| Crystal | Symmetry | Functional | Result |
|---|---|---|---|
| SrPd2Cd2 | I4/mmm | PBEsol | logarithmic average phonon frequency ω_log 9.0 meV; twice the first moment of the Eliashberg function α²F(ω) 27 meV² |
| L12 ThIn3 | - | PBEsol | logarithmic average phonon frequency ω_log 10.4 meV; twice the first moment of the Eliashberg function α²F(ω) 42 meV² |
| MgIn3 | Pm-3m | PBEsol | logarithmic average phonon frequency ω_log 7.8 meV; intrinsic London penetration depth 28 nm; ξ_0 (clean limit) 1204 nm; relative width of the superconducting gap distribution on the Fermi surface 42 %; twice the first moment of the Eliashberg function α²F(ω) 62 meV² |
| Pd4Ga3Si | R3 | PBEsol | logarithmic average phonon frequency ω_log 14.6 meV; twice the first moment of the Eliashberg function α²F(ω) 74 meV² |